Calculated properties

TiN(111) capped by 1 ML O in the next-layer N positions, with one in three O bearing H, reaction O-H* + MoCl5 → O-MoCl4* + HCl, cell footprint 0.93 nm², gas pressure set to 10 Pa; transition-state theory on optB88-vdW//r2SCAN+rVV10 (remark: r2SCAN+rVV10 missed its lab check on sticking probabilities; includes a rearrangement of the surface; the saddle may be that of another motion); Arrhenius activation energy of the surface reaction starting from the adsorbed state at 250 °C: 0.95 eV; common logarithm of the forward reaction rate coefficient (per second, from the adsorbed state) at 250 °C: 4.9
the reaction Cu(hfac)(vtms)* + H* → Cu(vtms)* + Hhfac* on Al-terminated θ-CuAl2(001), Hhfac: hexafluoroacetylacetone (enol), hfac: hexafluoroacetylacetonate, vtms: vinyltrimethylsilane, SiC5H12; rev-vdW-DF2 (remark: this method missed its lab check; only an estimate, as no saddle converged); Ea relative to separately adsorbed reactants: 0.81 eV
a single Ru adatom on Cu(100) with Pb in a quarter of its top layer; r2SCAN+rVV10 (remark: the added element's arrangement is assumed); adatom–Cu bond length (shortest) at the lowest-barrier diffusion transition state: 2.33 angstrom; perpendicular height at the transition state for the most favourable hop, referenced to the clean surface's highest atom: 1.10 angstrom; net atomic charge from Bader analysis at the saddle of the easiest hop: -0.07 e; adatom spin moment magnitude (Hirshfeld) at the lowest-barrier hopping saddle point: 2.19 Bohr magnetons
Rb2Au3 (Immm), r2SCAN-relaxed structure, a < b < c; HSE06; average carrier speed at the Fermi level: 11.0 ×10⁵ m/s
NiAl (Pm-3m), free-standing (110) slab, 1.82 nm thick,, 9 atomic layers thick, top surface covered by an ordered nitrogen overlayer at 8.6 atoms nm⁻²; PBEsol on rescaled r2SCAN geometries (remark: this method missed its lab check on elements' work functions); mean work function φ (upper and lower surfaces): 5.33 eV
P at the coincidence-site-lattice interface Cu(111)/bcc Ta(110), one impurity atom per 0.78 nm², near-coincidence match of 14:10 surface cells, in-plane rotation 10.2°, misfit accommodated by straining the tantalum 3.1% and -2.7%; r2SCAN (remark: not checked against measurements; an idealized interface, with no sites tried inside the Ta); energy change on moving the solute from a substitutional site in bulk Cu to the most stable segregation site: -0.80 eV
asymmetric 46.4° grain boundary (12 -11 5)/(16 -3 -5) (Σ29) in L12 Al3Sc; LAK + Landauer transport (remark: the same calculation in r2SCAN missed its lab check on pure metals' clean boundaries); specific resistance: 1.86 fΩ m²; mean electron reflectivity seen from the (12 -11 5) grain: 51.0 %; mean electron reflectivity seen from the (16 -3 -5) grain: 52.1 %; ballistic Landauer conductance per unit area: 0.2773 ×10¹⁵ S/m²
the reactant complex of the gas-phase silylation CuCl + SiHCl3 → Cu(SiCl3) + HCl, singlet; r2SCAN-D4//ωB97X-D3(BJ) (remark: not checked against measurements); enthalpy relative to the separated reactants at 298 K: -100.9 kJ/mol
Rh (Fm-3m), diffusion of the Zr_Rh-V_Rh complex, path: the lowest for long-range travel; RPBE; migration energy ΔEm: 1.76 eV
amorphous SiO2 with 4.1×10¹⁴ OH/cm², HfCl4 adsorbed on a full inhibitor layer of tris(dimethylamino)(methyl)silane (bound by SiMe(NMe2)3 + H* → SiC5H15N2* + C2H7N; 1.4 per nm²), less one molecule per cell,, slab cell with a surface area of 1.45 nm²; transition-state theory on HSE06-D3(BJ)//r2SCAN+rVV10 (remark: not checked against measurements; one patch of a glass that a learned potential made; the slab has a lower form; with estimated vibrations); Arrhenius activation energy Ea,des for desorption of the intact molecule, T = 250 °C: 1.54 eV; log10 k_des (k_des in s⁻¹) for desorption of the intact molecule at 150 °C: -0.3; log10 k_des (k_des in s⁻¹) for desorption of the intact molecule at 250 °C: 3.2; log10 k_des (k_des in s⁻¹) for desorption of the intact molecule at 350 °C: 5.6
Ir(111)-(2×2)-O (θ = 1/4, fcc sites), C atom (bonded to O and 2 C) of intact adsorbed acetylacetone (enol), coverage = 0.98/nm2; r2SCAN on r2SCAN+rVV10 geometries (remark: a bond of the surface opens); atoms-in-molecules (AIM) charge on C in the ground state: 0.89 e; q_Bader(C) with the core hole (hole charge included): -0.23 e; Bader electrons gained by the adsorbate upon core-hole creation (overestimates the charge transfer): 0.83
α-AlF3(11-20) surface, reaction Al* + 3 F* + Sn(acac)2(g) → Al vacancy + AlF2(acac)(g) + SnF(acac)(g) at a top Al atom (originally bonded to 5 F), A = 1.39 nm² per surface cell; rev-vdW-DF2//r2SCAN+rVV10 (remark: r2SCAN+rVV10 missed its lab check on which materials etch); overall reaction energy, normalised to the number of atoms removed: 2.22 eV
dissociation of TaH2Cl⁻ into TaH2 and Cl⁻ in the gas phase; ωB97M-V//ωB97X-D3(BJ) (remark: not checked against measurements; a ground state's spin is unsure); dissociation energy (T = 0 K): 2.71 eV
a free-standing (112) film of 8 cation layers cut from tetragonal (P42/nmc) HfO2, indexed on a 3.6 × 3.6 × 5.2 Å cell, with 5 H2O taken up on each face per 36 Å² cell; r2SCAN+rVV10 (remark: not checked against measurements; the film left that phase as it relaxed, and what it became depends on the search); avg. bond length of surface O (CN = 3): 2.08 angstrom; avg. Bader charge of surface O (CN = 3): -1.31 e; average bond length d_avg between surface OH and its 1 coordinating cation: 2.12 angstrom; ⟨q_Bader⟩ of μ_1-OH at the surface: -0.68 e; ⟨dM–OH⟩ for surface μ_2-OH: 2.17 angstrom; Bader group charge averaged over surface OH species with 2-fold cation coordination: -0.69 e
diamond cubic Si, Au substitutional paired with an interstitial C atom (Au_Si–C_i), charge -2, spin 1/2, about Cs symmetry, nucleus: Au with 5 Si at 2.42 to 2.52 Å, part of the defect, 3.48 Å from the atom with the most spin; r2SCAN on HSE06 geometries (remark: another electronic state than HSE06's); ∫(ρ↑ − ρ↓) dV over the atom's Voronoi cell: 0.102 electrons
W (Im-3m), free-standing (110) slab, 2.24 nm thick,, conduction along [1-1-1] at 300 K, 10 atomic planes thick; PBEsol + non-self-consistent spin-orbit coupling on rescaled r2SCAN geometries (remark: not checked against measurements); G_ball/W: 27.7 G₀/nm; ballistic conductance normalised to cross-sectional area: 0.960 ×10¹⁵ S/m²; (G_bal/A)/(G_bal/A)_bulk: 1.10; conductivity ratio σ/σ_bulk assuming equal, constant relaxation times: 0.920
the gas-phase dissociative electron attachment e⁻ + CH2FCF3 → CF3 + CH2F⁻, parent molecule: 1,1,1,2-tetrafluoroethane; PBE0-D3(BJ)//ωB97X-D3(BJ) (remark: not checked against measurements); reaction threshold energy from thermochemistry at 0 K: 3.95 eV
gas-phase ion-pair formation e⁻ + Ir(MeCp) → Ir⁻ + MeCp⁺ + e⁻; ωB97M-V//ωB97X-D3(BJ) (remark: not checked against measurements; a ground state's spin is unsure); reaction threshold energy from thermochemistry at 0 K: 9.43 eV
glassy InGaZnO4, Ga atom (bonded to 5 O; 3.87 Å from the defect) at an O vacancy (charge 0; the missing O was bonded to 1 In, 1 Ga and 1 Zn; nearest metals In at 1.6 Å, Ga at 1.7 Å, Zn at 2.2 Å, Zn at 3.0 Å and Ga at 3.6 Å); LAK on r2SCAN geometries (remark: such values missed their lab check; a learned potential made the glass); quadrupole interaction constant C_Q of the ⁷¹Ga nucleus: -15.8 MHz
tetragonal (P42/nmc) HfO2 with Ce on 12.5% of the cation sites, stress-free, one quasi-random Hf28Ce4O64 cell; r2SCAN+rVV10 (remark: the tetragonal cell is distorted, and is tetragonal only on average); volume/cation: 34.00 Å3
reaction NiF3(g) + e⁻ → NiF2⁺(g) + F⁻(g) + e⁻; ωB97M-V//ωB97X-D3(BJ) (remark: not checked against measurements); reaction threshold energy from thermochemistry at 0 K: 10.74 eV
bare RuAl(110), Cl atom (bonded to H, and to Ru of the surface) of intact adsorbed HCl, coverage 1.00 per nm²; r2SCAN on r2SCAN+rVV10 geometries (remark: at best metastable, as a reacted form is lower); atoms-in-molecules (AIM) charge on Cl in the ground state: -0.33 e; q_Bader(Cl) with the core hole (hole charge included): 0.07 e; Bader electrons gained by the adsorbate upon core-hole creation (overestimates the charge transfer): 0.62
vacant O site in amorphous Ga–Zn oxide (Ga:Zn = 1:2); HISS (remark: a learned potential made the glass; not checked against measurements); standard deviation among sites of the thermodynamic charge transition level (+2/0): 0.28 eV; standard deviation of the (+2/0) charge transition level over sites, after any downhill hop in each charge state: 0.25 eV; site-to-site spread (SD) of the +2/0 CTL, both charge states held at one site: 0.27 eV
β-Si3N4, Ir substituting for Si (IrSi), total magnetization (μB): 0 for q = -3, 1 for q = -4; r2SCAN (remark: an unsure charge correction; such values missed their lab check); lattice relaxation energy in charge state -3, starting from the relaxed structure of charge state -4: 1.01 eV; HR factor, q = -3, starting at the q = -4 geometry: 34; effective mode energy in charge state -3, one-dimensional -3/-4 configuration coordinate: 25 meV; lattice relaxation energy in charge state -4, starting from the relaxed structure of charge state -3: 1.13 eV; HR factor, q = -4, starting at the q = -3 geometry: 34; effective mode energy in charge state -4, one-dimensional -3/-4 configuration coordinate: 28 meV
sapphire (Al2O3), C substituting for Al (CAl), lowest-energy configuration for each charge state; DD-r2SCAN (remark: not checked against measurements); ΔV_rel (q = +1, EF = EV): 1.9 Å3; Ω_rel for q = +1 with EF at the conduction-band minimum: 10.0 Å3; sensitivity of the defect formation energy to biaxial tensile strain in the (001) plane, charge state +1, electron chemical potential at the VBM: 145 meV/%; strain derivative of the defect formation energy under uniaxial tension along [100], charge state +1, Fermi level at the VBM: 51 meV/%
gas-phase dissociative ionization e⁻ + CoCp(OH2) → CoCp⁺ + H2O + 2 e⁻; ωB97M-V//ωB97X-D3(BJ) (remark: not checked against measurements); reaction threshold energy from thermochemistry at 0 K: 7.54 eV
amorphous In-Ga-Zn-O (In:Ga:Zn = 1:1:4), O atom (of those within 4 Å) whose 1s level changes most at an O vacancy (charge +2); LAK ΔSCF on r2SCAN geometries (remark: not checked against measurements; a learned potential made the glass; without the cell's charged background, about 0.2 eV higher per unit of positive charge; some sites include a lasting rearrangement of the glass); O 1s core-level shift (CLS) averaged over 16 sites and referenced to the mean O binding energy in the defect-free film: 0.37 eV; O 1s core-level shift (CLS) from the mean O 1s BE of the defect-free film, minimum across 16 sites: -0.69 eV; ΔBE(O 1s) relative to the O mean in the defect-free film (max of 16 sites): 1.31 eV; mean O 1s core-level binding-energy shift over the 4 sites bonded to 1 In, 1 Ga and 1 Zn (relative to the O mean in the defect-free film): 0.36 eV; O 1s XPS binding-energy shift from the element's average in the defect-free film (mean over the 3 sites 4-fold coordinated by Zn): 0.45 eV
rock-salt TaC (Fm-3m), cell and coordinates from the r²SCAN meta-GGA; LAK; G/A (ballistic) across (001): 0.946 ×10¹⁵ S/m²; G/A (ballistic) across (110): 1.08 ×10¹⁵ S/m²; G/A (ballistic) across (111): 1.15 ×10¹⁵ S/m²
bare Ru(0001), inhibitor layer of phenol (bound by phenol → C6H5O* + ½ H2), 1.57 nm² cell; optB88-vdW//r2SCAN+rVV10 (remark: r2SCAN+rVV10 missed its lab check on layers' densities and losses); ΔE per molecule added, θ = 0 → 0.6 nm⁻²: -2.52 eV; ΔE per molecule added, θ = 0.6 → 1.3 nm⁻²: -2.52 eV; ΔE per molecule added, θ = 1.3 → 1.9 nm⁻²: -2.50 eV; ΔE per molecule added, θ = 1.9 → 2.5 nm⁻²: -1.56 eV; ΔE per molecule added, θ = 2.5 → 3.2 nm⁻²: -0.10 eV
Al(N(CH3)2)2Cp adsorbate on the (110) face of CoAl terminated by aluminum and cobalt; detailed balance with unit sticking on r2SCAN+rVV10//rev-vdW-DF2 (remark: the same calculation in rev-vdW-DF2 missed its lab check on binding energies; the program warned about an electronic state; the slab's lower magnetic state isn't used); log10(kd/s⁻¹) for desorption at 200 °C: -20.6; log10(kd/s⁻¹) for desorption at 300 °C: -13.3; log10(kd/s⁻¹) for desorption at 400 °C: -8.1
gas-phase reaction WOF4(PH3) → WOF4 + PH3; a collision-limit estimate on PBE0-D3(BJ) (remark: not checked against measurements); log₁₀ of the upper-bound high-pressure-limit rate coefficient in s⁻¹ at 200 °C: 11.3; log₁₀ of the upper-bound high-pressure-limit rate coefficient in s⁻¹ at 300 °C: 12.1; log₁₀ of the upper-bound high-pressure-limit rate coefficient in s⁻¹ at 400 °C: 12.7
hydrolytic B-O cleavage of BF2-OSi(OH)3 (a cluster representing borosilicate glass) by aqueous acid (H3O⁺), 3 extra explicit H2O, [etchant] = 1 M, associative alternative to the lowest pathway found; ωB97M-V/C-PCM//B3LYP-D4 (remark: this method missed its lab check; probably too high, as the hydronium must stay beside the bond); ΔG‡ at 25 °C (maximum rise in G from the reactants or any prior minimum): 60.0 kJ/mol